DFT results

Rb2TiIr2WO12 [Cm] was studied in DFT-r2SCAN, where its mean atomic volume equals 14.7 Å3/atom.
Within r2SCAN+rVV10, Cd2InAsS2 [Cmc21] is found to have a mean atomic volume of 26.1 Å3/atom.
Within DFT-PBEsol, BeSeZr [No. 164] is found to have a mean atomic volume of 18.4 Å3/atom.
InGa3As4 [I-42m] was studied in DFT-r2SCAN, where its mean atomic volume equals 24.1 Å3/atom.